Calculated properties

According to PBE, monoclinic Co3MnLi4O8 (C2/m, No. 12) has a minimum nearest-neighbour distance for Co of 1.933 Å.
According to PBEsol, monoclinic AlCo (Cm, No. 8) has a minimum nearest-neighbour distance for Co of 2.399 Å.